With DFT-HSE06, we obtain for the complex formed by a Sc atom occupying a Mg lattice site and an Al atom occupying a Mg lattice site in rock-salt magnesium oxide (charge +1, spin 1/2, about C2v symmetry, nucleus: Mg with 6 O at 2.08 to 2.35 Å, 2.99 Å from the atom with the most spin, mean of 2 alike) (remark: the isotropic part lacks core polarization) a ²⁵Mg Fermi contact term a_iso of -3.55 MHz and a b(²⁵Mg) = (A∥ − a)/2 of -0.47 MHz.